Calculated properties

crystal  symmetry  system  theory  remark  result
MnCo3  Pm-3m, #221  -  DFT (PBEsol)  doubtful  density of electronic states g(E) within roughly 0.2 eV on either side of the Fermi level 1.403 states/eV per atom; spin polarization near the Fermi level 33.28 %
NaYBi  I4/mmm  -4.5% biaxial strain in the (001) plane  DFT (PBE)  -  density of electronic states g(E) within roughly 0.2 eV on either side of the Fermi level 0.582 states/eV per atom; E(ε) − E(0) 43.48 meV per atom; avg. in-plane stress (+ = tension) -5.195 GPa
BiSbO4 (bismuth antimonate)  P-4m2, #115  12 GPa  PBE+D3  -  density of electronic states g(E) within roughly 0.2 eV on either side of the Fermi level 0.160 states/eV per atom
TiAl  P4/mmm  on the lattice of MnAl  DFT-LDA  -  density of electronic states g(E) within roughly 0.2 eV on either side of the Fermi level 0.799 states/eV per atom; average Fermi velocity 3.982 10⁵ m/s